Calculated properties

The (01-12) facet of KIn2Sb2 (R-3m, #166) was studied in r²SCAN+rVV10, where its work function φ equals 3.20 eV. Within DFT (r2SCAN), the (111) facet of antifluorite Be2B (Fm-3m, #225) is found to have a work function φ of 4.07 eV. The (10-11) facet of Nb2RhC (R-3m, #166) was studied in DFT (PBEsol), where its work function φ equals 4.03 eV. Within DFT (r2SCAN), the (01-13) surface of Cr2B5 (P-3m1) is found to have a work function φ of 5.10 eV. Within r²SCAN+rVV10, the (10-11) facet of hexagonal U2Mo is found to have a work function φ of 3.95 eV. Within r²SCAN+D4, the (001) facet of Pt2Ag5H4 (P4/mmm, #123) is found to have a work function φ of 4.58 eV. Within r²SCAN+rVV10, the (110) facet of perovskite-type YRh3B is found to have a work function φ of 4.09 eV. Within DFT (r2SCAN), the (100) facet of YRe2AlC (Cmcm, #63) is found to have a work function φ of 4.17 eV.